Relaxed structures from a DFT study of Cl on C's site at the Si core of the Frank partial of vacancy type in SiC (P63mc)

They can include metastable forms and reference structures, such as a clean host or a free molecule. Learned potentials proposed many of the starting structures, and made any amorphous part.

The defect in the dipole's cell (C359ClSi360, charge +3), relaxed in r2SCAN:
720
Lattice="15.9459 -19.0004 0.0069 16.0182 19.0004 0.1043 0 0 12.3107" pbc="T T T"
Si 19.476 -8.434 0.048
C 21.253 -8.997 0.052
C 14.197 -6.483 0.051
C 19.482 -6.546 0.072
Si 15.984 -5.925 0.069
Si 21.235 -5.87 0.074
C 16.032 -4.057 0.106
C 21.254 -4.001 0.095
C 10.71 -3.702 0.068
Si 17.794 -3.437 0.111
Si 12.55 -3.331 0.105
C 8.99 2.864 0.12
Si 21.233 4 0.148
C 10.689 5.601 0.117
Si 7.122 5.745 0.066
C 16.01 5.928 0.125
C 21.272 5.856 0.107
Si 12.457 6.368 0.12
Si 17.765 6.572 0.116
C 7.127 7.652 0.064
C 12.468 8.246 0.097
C 17.769 8.463 0.091
Si 10.659 8.67 0.086
Si 15.99 9.071 0.091
C 10.662 10.553 0.064
C 17.876 -1.564 0.152
C 12.693 -1.508 0.188
Si 10.982 -0.868 0.237
Si 16.132 -0.935 0.163
Si 21.349 -0.92 0.151
C 16.128 0.93 0.196
Si 14.39 1.55 0.21
Si 19.529 1.551 0.225
C 14.294 3.408 0.164
C 19.49 3.422 0.159
Si 10.736 3.743 0.155
Si 16.029 4.055 0.155
C 11.045 0.919 0.296
C 21.274 0.914 0.306
Si 9.225 1.025 0.399
Si 6.361 0.233 1.222
C 4.491 -0.355 1.343
C 25.252 0.44 1.348
C 7.997 -3.311 1.406
C 2.626 -2.901 1.442
Si 4.459 -2.304 1.416
Si 0.805 0.317 1.421
C 16.789 -16.753 1.467
Si 13.514 -15.858 1.469
C 18.621 -14.198 1.519
C 13.245 -14.015 1.499
Si 20.416 -13.516 1.547
Si 15.077 -13.446 1.512
C 15.047 -11.553 1.542
C 9.729 -11.082 1.518
Si 13.291 -10.801 1.536
C 7.944 -8.375 1.501
Si 11.515 -8.132 1.538
C 6.164 -5.667 1.475
Si 7.969 -5.214 1.461
Si 24.195 -1.132 1.545
C 30.889 -0.32 1.533
Si 27.078 -0.044 1.46
C 6.35 2.285 1.478
Si 2.686 2.882 1.467
C 20.402 -11.588 1.574
Si 18.614 -10.991 1.561
C 18.599 -9.094 1.581
C 13.267 -8.922 1.555
C 23.924 -8.752 1.6
Si 16.834 -8.45 1.577
Si 22.119 -8.309 1.596
C 16.845 -6.565 1.604
C 22.12 -6.437 1.61
C 11.52 -6.257 1.557
Si 18.611 -5.936 1.614
Si 13.341 -5.824 1.592
Si 23.867 -5.722 1.6
C 18.648 -4.063 1.643
C 13.399 -3.979 1.639
C 23.848 -3.889 1.597
Si 20.394 -3.408 1.643
Si 9.817 -3.005 1.61
Si 25.512 -3.008 1.592
C 29.116 -2.97 1.564
Cl 27.347 2.52 1.567
Si 8.043 3.307 1.633
Si 23.853 3.828 1.581
C 8.03 5.216 1.618
C 23.925 5.66 1.59
Si 25.724 6.045 1.601
Si 9.778 6.092 1.647
Si 20.405 6.518 1.644
C 9.796 7.976 1.628
Si 7.983 8.367 1.606
C 15.124 8.417 1.635
C 20.416 8.396 1.622
Si 23.984 8.746 1.608
Si 13.329 8.928 1.631
Si 18.65 9.08 1.625
C 13.321 10.829 1.607
C 18.641 10.977 1.606
Si 11.511 11.275 1.601
Si 22.198 11.427 1.602
Si 16.857 11.626 1.603
C 11.497 13.193 1.588
C 16.841 13.551 1.581
Si 13.224 14.041 1.58
Si 18.639 14.172 1.575
Si 14.98 16.725 1.552
Si 15.183 -3.415 1.651
C 15.28 -1.552 1.699
C 20.493 -1.545 1.685
Si 13.551 -0.914 1.725
Si 18.728 -0.939 1.696
Si 16.956 1.562 1.734
C 11.681 3.32 1.706
C 16.895 3.437 1.697
C 22.091 3.363 1.689
Si 13.41 3.987 1.698
Si 18.633 4.058 1.692
C 13.372 5.837 1.664
C 18.639 5.932 1.659
Si 15.123 6.532 1.659
C 9.95 -1.176 1.805
C 13.571 0.927 1.758
C 18.699 0.927 1.755
Si 11.83 1.506 1.81
Si 22.156 1.519 1.873
C 8.765 -0.066 2.047
C 7.281 -0.556 2.612
Si 24.474 1.259 2.848
Si 7.181 -2.505 2.9
Si 3.574 0.305 2.915
C 14.052 -16.694 3.014
Si 15.93 -16.089 3.028
C 15.92 -14.167 3.048
Si 8.844 -7.833 3.04
C 8.832 -5.941 3.018
Si 5.312 -4.941 3.006
C 5.344 -2.999 2.966
C 1.715 -0.326 2.952
C 28.033 -0.344 3.045
C 3.589 2.238 2.999
Si 5.414 2.909 3.026
Si 17.732 -13.547 3.064
Si 12.397 -13.267 3.066
C 17.719 -11.633 3.093
C 12.385 -11.374 3.069
Si 15.953 -10.954 3.092
Si 21.268 -10.885 3.122
Si 10.636 -10.545 3.062
C 15.937 -9.068 3.109
C 21.253 -8.997 3.129
C 10.601 -8.667 3.071
Si 14.182 -8.355 3.102
Si 19.476 -8.434 3.127
Si 24.797 -8.054 3.141
C 14.197 -6.483 3.128
C 19.482 -6.546 3.15
C 24.799 -6.178 3.138
Si 15.984 -5.925 3.147
Si 10.661 -5.561 3.095
Si 26.521 -5.306 3.136
C 10.71 -3.702 3.145
C 26.495 -3.371 3.131
Si 22.988 -3.33 3.139
Si 28.171 -2.439 3.117
C 23.157 -1.424 3.115
Si 29.975 0.323 3.059
C 24.663 3.099 3.108
C 5.385 4.871 3.08
Si 7.122 5.745 3.144
Si 23.057 6.352 3.145
C 7.127 7.652 3.142
C 23.075 8.217 3.147
C 10.662 10.553 3.143
C 21.302 10.854 3.143
C 15.976 10.975 3.147
Si 14.177 11.532 3.143
Si 19.535 11.59 3.141
C 14.15 13.476 3.124
C 19.527 13.51 3.118
Si 15.931 14.173 3.118
C 15.902 16.11 3.095
Si 17.732 16.744 3.083
Si 21.236 -5.87 3.153
C 16.032 -4.057 3.184
C 21.254 -4.001 3.172
Si 17.794 -3.437 3.189
Si 12.55 -3.331 3.182
C 17.876 -1.564 3.23
Si 16.132 -0.935 3.24
Si 21.352 -0.917 3.229
C 8.99 2.864 3.198
C 14.295 3.408 3.242
C 19.49 3.422 3.234
Si 10.736 3.743 3.233
Si 21.233 4 3.225
Si 16.029 4.055 3.232
C 26.594 5.307 3.157
C 10.689 5.601 3.195
C 16.01 5.928 3.202
C 21.272 5.856 3.185
Si 12.457 6.368 3.198
Si 17.765 6.572 3.194
C 12.468 8.246 3.175
C 17.769 8.463 3.169
Si 10.659 8.67 3.165
Si 21.313 8.969 3.156
Si 15.99 9.072 3.169
C 12.693 -1.508 3.266
Si 10.982 -0.868 3.315
C 16.128 0.929 3.273
Si 14.39 1.55 3.287
Si 19.536 1.553 3.301
C 11.045 0.919 3.373
C 21.287 0.917 3.38
Si 26.376 3.517 3.438
Si 9.225 1.025 3.477
Si 6.361 0.234 4.3
C 4.491 -0.355 4.422
C 25.247 0.46 4.427
Si 7.969 -5.213 4.539
C 7.998 -3.311 4.483
C 2.625 -2.901 4.52
Si 4.458 -2.304 4.494
Si 0.796 0.318 4.5
Si 2.682 2.881 4.549
C 16.79 -16.755 4.554
C 18.62 -14.199 4.598
C 13.234 -14.027 4.581
Si 15.045 -13.473 4.596
Si 20.415 -13.516 4.626
C 15.043 -11.564 4.62
C 9.725 -11.067 4.602
Si 18.614 -10.992 4.641
Si 13.292 -10.805 4.617
C 13.266 -8.923 4.632
C 7.943 -8.372 4.579
Si 11.515 -8.132 4.617
C 11.52 -6.257 4.634
C 6.163 -5.666 4.553
Si 24.226 -1.122 4.624
C 30.879 -0.31 4.608
Si 27.154 0.498 4.562
C 6.35 2.285 4.557
Si 14.976 16.737 4.632
C 20.402 -11.588 4.652
C 18.599 -9.095 4.659
C 23.924 -8.752 4.678
Si 16.834 -8.45 4.656
Si 22.119 -8.31 4.674
C 16.845 -6.565 4.682
C 22.118 -6.439 4.688
Si 18.611 -5.936 4.692
Si 13.341 -5.824 4.67
Si 23.865 -5.722 4.679
C 18.648 -4.063 4.721
C 13.399 -3.979 4.717
C 23.846 -3.895 4.676
Si 15.183 -3.415 4.729
Si 20.395 -3.407 4.721
Si 9.817 -3.005 4.688
Si 25.5 -2.996 4.672
C 29.118 -2.963 4.653
C 27.362 2.535 4.651
Si 29.197 3.055 4.667
Si 8.043 3.307 4.711
Si 23.827 3.825 4.692
C 8.03 5.216 4.696
C 23.922 5.662 4.673
C 13.372 5.837 4.741
C 18.638 5.932 4.736
Si 9.778 6.092 4.725
Si 25.726 6.066 4.718
Si 15.123 6.532 4.737
Si 20.404 6.518 4.723
C 9.796 7.976 4.706
Si 7.983 8.368 4.684
C 15.124 8.418 4.712
C 20.416 8.396 4.699
Si 23.982 8.75 4.689
Si 13.329 8.929 4.709
Si 18.65 9.08 4.703
C 13.32 10.83 4.686
C 18.641 10.978 4.684
Si 11.511 11.279 4.681
Si 22.197 11.428 4.68
Si 16.857 11.628 4.681
C 11.498 13.197 4.669
C 16.841 13.552 4.66
Si 13.222 14.051 4.663
Si 18.639 14.173 4.653
C 15.28 -1.552 4.777
C 20.494 -1.543 4.762
Si 13.551 -0.914 4.803
Si 18.729 -0.938 4.773
C 13.571 0.927 4.836
C 18.702 0.927 4.829
Si 16.958 1.562 4.81
C 11.681 3.32 4.784
C 16.895 3.437 4.774
C 22.07 3.363 4.774
Si 13.41 3.987 4.775
Si 18.633 4.058 4.77
C 9.95 -1.176 4.883
Si 11.83 1.506 4.887
Si 22.154 1.517 4.964
C 8.765 -0.066 5.125
C 7.281 -0.556 5.69
Si 24.457 1.274 5.915
C 5.344 -2.999 6.044
Si 7.181 -2.504 5.978
C 1.712 -0.325 6.03
Si 3.57 0.306 5.993
C 14.035 -16.687 6.077
Si 15.881 -16.091 6.093
C 15.914 -14.17 6.124
Si 17.721 -13.55 6.141
Si 12.382 -13.275 6.13
C 12.382 -11.373 6.148
Si 10.639 -10.54 6.144
C 10.601 -8.662 6.15
Si 8.845 -7.832 6.119
C 8.832 -5.939 6.096
Si 5.312 -4.941 6.084
C 28.052 -0.265 6.107
Si 29.956 0.354 6.147
C 3.588 2.237 6.078
Si 5.412 2.909 6.104
C 17.718 -11.635 6.171
Si 15.949 -10.96 6.166
Si 21.267 -10.886 6.2
C 15.936 -9.07 6.186
C 21.253 -8.997 6.207
Si 14.182 -8.356 6.179
Si 19.476 -8.434 6.205
Si 24.798 -8.051 6.218
C 14.197 -6.483 6.206
C 19.482 -6.546 6.228
C 24.8 -6.176 6.216
Si 15.984 -5.925 6.224
Si 21.235 -5.87 6.23
Si 10.662 -5.56 6.173
Si 26.521 -5.29 6.212
C 10.71 -3.701 6.223
C 26.494 -3.351 6.205
Si 22.989 -3.325 6.214
Si 28.155 -2.363 6.178
C 23.157 -1.421 6.188
C 24.69 3.099 6.177
Si 26.525 3.349 6.236
C 5.384 4.87 6.157
C 26.596 5.264 6.219
Si 7.121 5.744 6.222
Si 23.054 6.352 6.225
C 7.127 7.652 6.22
C 23.072 8.218 6.225
C 17.768 8.463 6.246
Si 10.659 8.671 6.243
Si 21.312 8.969 6.235
Si 15.989 9.072 6.247
C 10.662 10.554 6.221
C 21.302 10.855 6.221
C 15.975 10.976 6.224
Si 14.176 11.536 6.221
Si 19.535 11.591 6.219
C 14.15 13.48 6.202
C 19.527 13.51 6.196
Si 15.93 14.178 6.195
C 15.901 16.115 6.173
Si 17.73 16.747 6.161
C 16.032 -4.057 6.261
C 21.254 -4 6.25
Si 17.794 -3.437 6.266
Si 12.55 -3.331 6.26
C 17.876 -1.564 6.307
C 12.693 -1.508 6.344
Si 16.133 -0.935 6.318
Si 21.355 -0.918 6.308
C 16.13 0.93 6.35
C 8.99 2.864 6.275
C 14.295 3.408 6.319
C 19.485 3.422 6.315
Si 10.736 3.742 6.31
Si 21.227 4.001 6.31
Si 16.029 4.055 6.31
C 10.689 5.601 6.272
C 16.01 5.928 6.279
C 21.268 5.858 6.264
Si 12.457 6.368 6.275
Si 17.764 6.572 6.272
C 12.468 8.246 6.252
Si 10.982 -0.868 6.392
Si 14.39 1.55 6.364
Si 19.532 1.552 6.381
C 11.045 0.919 6.451
C 21.276 0.915 6.462
Si 9.225 1.025 6.554
Si 6.36 0.234 7.377
C 4.49 -0.356 7.499
C 25.253 0.462 7.496
C 16.778 -16.752 7.622
C 6.164 -5.667 7.631
Si 7.969 -5.213 7.617
C 7.998 -3.311 7.561
C 2.626 -2.9 7.597
Si 4.458 -2.304 7.572
Si 0.789 0.323 7.577
Si 27.175 0.524 7.627
C 6.35 2.285 7.634
Si 2.671 2.881 7.623
C 18.618 -14.2 7.674
C 13.231 -14.031 7.655
Si 15.037 -13.477 7.667
Si 20.412 -13.517 7.702
C 15.041 -11.565 7.697
C 20.401 -11.589 7.729
C 9.727 -11.082 7.674
Si 18.612 -10.993 7.717
Si 13.291 -10.806 7.691
C 18.599 -9.095 7.736
C 13.266 -8.923 7.71
Si 16.833 -8.451 7.732
C 7.944 -8.374 7.656
Si 11.517 -8.129 7.694
C 11.521 -6.255 7.712
Si 13.341 -5.823 7.747
Si 25.499 -2.989 7.746
C 29.11 -2.941 7.719
Si 24.229 -1.116 7.694
C 30.882 -0.305 7.688
C 27.367 2.524 7.716
Si 29.193 3.038 7.728
Si 23.856 3.816 7.735
C 23.925 5.658 7.745
C 11.497 13.203 7.743
C 16.842 13.553 7.736
Si 13.218 14.066 7.734
Si 18.639 14.173 7.73
Si 14.971 16.747 7.707
C 23.924 -8.751 7.756
Si 22.119 -8.31 7.751
C 16.845 -6.565 7.76
C 22.119 -6.439 7.766
Si 18.611 -5.936 7.77
Si 23.865 -5.72 7.755
C 18.648 -4.063 7.799
C 13.4 -3.978 7.795
C 23.846 -3.894 7.752
Si 15.184 -3.414 7.806
Si 20.395 -3.408 7.798
Si 9.817 -3.005 7.765
C 20.493 -1.545 7.84
Si 8.043 3.307 7.788
C 22.083 3.365 7.847
Si 18.63 4.058 7.848
C 8.03 5.216 7.774
C 13.372 5.837 7.819
C 18.636 5.933 7.815
Si 25.74 6.032 7.758
Si 9.778 6.091 7.802
Si 15.123 6.532 7.814
Si 20.401 6.519 7.8
C 9.796 7.975 7.784
Si 7.983 8.368 7.761
C 15.123 8.418 7.79
C 20.414 8.397 7.777
Si 23.986 8.745 7.764
Si 13.328 8.93 7.786
Si 18.649 9.081 7.781
C 13.319 10.831 7.762
C 18.641 10.978 7.761
Si 11.511 11.282 7.756
Si 22.198 11.427 7.757
Si 16.857 11.628 7.758
C 15.28 -1.552 7.855
Si 13.551 -0.914 7.881
Si 18.729 -0.939 7.85
C 13.571 0.927 7.913
C 18.698 0.927 7.909
Si 16.956 1.562 7.889
C 11.681 3.32 7.862
C 16.892 3.437 7.853
Si 13.41 3.987 7.853
C 9.95 -1.176 7.961
Si 11.83 1.506 7.965
Si 22.154 1.519 8.037
C 8.764 -0.066 8.202
C 7.281 -0.556 8.768
Si 24.458 1.274 8.97
C 5.344 -2.999 9.121
Si 7.181 -2.504 9.055
C 1.712 -0.325 9.106
Si 3.57 0.306 9.069
C 14.035 -16.687 9.16
Si 15.881 -16.091 9.162
C 15.914 -14.17 9.2
Si 17.721 -13.55 9.215
Si 12.383 -13.275 9.19
C 17.718 -11.635 9.248
C 12.382 -11.373 9.225
Si 15.949 -10.96 9.24
Si 10.639 -10.541 9.21
C 10.601 -8.663 9.225
Si 8.845 -7.832 9.194
C 8.832 -5.94 9.173
Si 5.312 -4.941 9.162
Si 28.156 -2.364 9.249
C 28.051 -0.266 9.191
Si 29.956 0.354 9.223
C 3.587 2.237 9.151
Si 5.412 2.909 9.18
C 24.69 3.097 9.246
Si 26.527 3.347 9.22
C 5.384 4.87 9.234
C 15.902 16.114 9.247
Si 17.73 16.747 9.237
Si 21.267 -10.886 9.276
C 15.936 -9.07 9.264
C 21.253 -8.997 9.284
Si 14.182 -8.356 9.256
Si 19.475 -8.434 9.281
Si 24.798 -8.051 9.295
C 14.197 -6.483 9.284
C 19.482 -6.546 9.305
C 24.8 -6.176 9.293
Si 15.983 -5.925 9.302
Si 21.235 -5.87 9.307
Si 10.662 -5.56 9.251
Si 26.521 -5.29 9.287
C 16.032 -4.057 9.339
C 21.254 -4.001 9.328
C 10.71 -3.701 9.301
Si 17.794 -3.438 9.344
C 26.495 -3.351 9.281
Si 12.55 -3.331 9.338
Si 22.988 -3.326 9.288
C 23.157 -1.423 9.264
C 26.597 5.262 9.287
C 10.689 5.601 9.35
Si 7.121 5.744 9.299
C 21.268 5.857 9.34
Si 23.056 6.35 9.29
Si 17.764 6.572 9.35
C 7.127 7.652 9.297
C 12.468 8.246 9.33
C 23.072 8.217 9.301
C 17.768 8.463 9.324
Si 10.659 8.67 9.319
Si 21.312 8.969 9.311
Si 15.989 9.072 9.324
C 10.662 10.554 9.297
C 21.302 10.854 9.298
C 15.976 10.976 9.301
Si 14.176 11.535 9.295
Si 19.535 11.591 9.296
C 14.151 13.479 9.272
C 19.527 13.51 9.273
Si 15.931 14.178 9.27
C 17.876 -1.565 9.385
C 12.694 -1.508 9.421
Si 16.132 -0.935 9.396
Si 21.355 -0.92 9.384
C 16.128 0.929 9.428
Si 14.389 1.55 9.443
C 8.99 2.864 9.353
C 14.294 3.408 9.397
C 19.486 3.422 9.39
Si 10.736 3.742 9.388
Si 21.228 4 9.375
Si 16.028 4.055 9.388
C 16.009 5.928 9.358
Si 12.457 6.368 9.353
Si 10.982 -0.868 9.47
C 11.045 0.919 9.529
C 21.278 0.914 9.539
Si 19.532 1.551 9.458
Si 9.226 1.025 9.632
Si 6.361 0.234 10.454
C 7.998 -3.311 10.639
Si 4.458 -2.304 10.649
C 4.491 -0.355 10.576
C 25.242 0.461 10.569
C 16.789 -16.755 10.69
C 18.62 -14.199 10.75
C 13.235 -14.027 10.728
Si 15.045 -13.473 10.738
C 9.726 -11.069 10.746
C 7.943 -8.373 10.733
C 6.163 -5.667 10.708
Si 7.969 -5.213 10.694
C 2.625 -2.901 10.674
Si 0.795 0.318 10.653
Si 27.151 0.503 10.689
C 6.35 2.285 10.711
Si 2.682 2.881 10.696
Si 20.415 -13.516 10.779
C 15.043 -11.564 10.775
C 20.402 -11.588 10.806
Si 18.614 -10.992 10.792
Si 13.292 -10.805 10.765
C 18.599 -9.095 10.814
C 13.266 -8.923 10.788
C 23.924 -8.752 10.833
Si 16.834 -8.45 10.809
Si 22.119 -8.31 10.828
Si 11.515 -8.132 10.771
C 16.845 -6.565 10.837
C 22.118 -6.439 10.843
C 11.52 -6.257 10.79
Si 18.611 -5.936 10.847
Si 13.341 -5.824 10.825
Si 23.864 -5.722 10.831
C 23.845 -3.895 10.829
Si 9.817 -3.005 10.843
Si 25.5 -2.997 10.82
C 29.121 -2.967 10.782
Si 24.226 -1.124 10.766
C 30.879 -0.31 10.768
C 27.362 2.536 10.779
Si 29.197 3.054 10.79
Si 23.833 3.819 10.781
C 23.924 5.659 10.818
Si 25.728 6.063 10.799
Si 7.983 8.368 10.838
Si 23.982 8.749 10.839
C 13.32 10.83 10.839
C 18.641 10.978 10.839
Si 11.511 11.278 10.832
Si 22.197 11.428 10.834
Si 16.857 11.627 10.835
C 11.498 13.196 10.818
C 16.841 13.552 10.813
Si 13.224 14.048 10.805
Si 18.639 14.172 10.807
Si 14.977 16.736 10.781
C 18.648 -4.063 10.876
C 13.399 -3.979 10.872
Si 15.183 -3.415 10.884
Si 20.394 -3.408 10.875
C 15.28 -1.552 10.932
C 20.493 -1.545 10.917
Si 18.728 -0.939 10.928
Si 8.043 3.307 10.865
C 11.681 3.32 10.939
C 16.894 3.437 10.931
C 22.075 3.36 10.921
Si 13.41 3.987 10.931
Si 18.633 4.058 10.925
C 8.03 5.216 10.851
C 13.372 5.837 10.897
C 18.638 5.932 10.892
Si 9.778 6.091 10.88
Si 15.123 6.532 10.892
Si 20.404 6.518 10.876
C 9.796 7.976 10.861
C 15.124 8.418 10.868
C 20.416 8.396 10.855
Si 13.329 8.929 10.864
Si 18.65 9.08 10.858
C 9.95 -1.176 11.038
Si 13.551 -0.914 10.959
C 13.571 0.927 10.991
C 18.698 0.927 10.986
Si 11.83 1.506 11.042
Si 16.955 1.562 10.967
Si 22.144 1.517 11.116
C 8.765 -0.066 11.28
C 7.281 -0.556 11.845
Si 24.453 1.26 12.046
Si 26.385 3.511 12.026
Si 7.181 -2.505 12.133
Si 3.574 0.305 12.147
C 14.05 -16.693 12.223
Si 15.93 -16.089 12.228
Si 5.312 -4.941 12.239
C 5.344 -2.999 12.199
C 1.715 -0.326 12.183
C 28.042 -0.344 12.242
C 3.589 2.238 12.229
C 15.919 -14.167 12.277
Si 17.732 -13.547 12.292
Si 12.398 -13.267 12.254
C 17.719 -11.633 12.325
C 12.385 -11.375 12.304
Si 15.953 -10.954 12.314
Si 10.637 -10.545 12.291
C 15.937 -9.068 12.341
C 10.601 -8.667 12.304
Si 14.182 -8.355 12.333
Si 8.844 -7.833 12.272
C 8.832 -5.941 12.251
Si 10.661 -5.561 12.328
Si 28.175 -2.451 12.311
C 23.156 -1.424 12.34
Si 29.974 0.323 12.311
Si 5.414 2.909 12.258
C 24.67 3.097 12.319
C 5.385 4.871 12.312
Si 15.931 14.173 12.348
C 15.902 16.109 12.325
Si 17.732 16.744 12.315
Si 21.268 -10.885 12.354
Si 24.797 -8.054 12.373
C 24.798 -6.179 12.37
Si 26.52 -5.308 12.364
C 26.496 -3.372 12.355
Si 22.987 -3.329 12.364
C 26.598 5.301 12.352
Si 23.058 6.35 12.369
C 23.075 8.216 12.378
Si 21.313 8.969 12.389
C 21.303 10.854 12.376
C 15.976 10.975 12.379
Si 14.177 11.532 12.373
Si 19.535 11.59 12.374
C 14.15 13.475 12.351
C 19.527 13.509 12.351
